Calculated properties

Hf2NbRh (space group P4/mmm, tetragonal) / r²SCAN / ⟨q_Bader⟩(Hf) 1.10 e / ⟨q_Bader⟩(Nb) -0.45 e / ⟨q_Bader⟩(Rh) -1.75 e
Sr4GeAs4 (space group P4_2/nmc, tetragonal) / r2SCAN+rVV10 / ⟨q_Bader⟩(Sr) 1.43 e / ⟨q_Bader⟩(Ge) 0.26 e / ⟨q_Bader⟩(As) -1.49 e